Crystal	Symmetry	Functional	Zr–O nearest-neighbor distance [Å]	Y–O nearest-neighbor distance [Å]	Y–S nearest-neighbor distance [Å]
Y2Zr2O5S2	I4/mmm	r2SCAN meta-GGA	1.96	2.49	2.85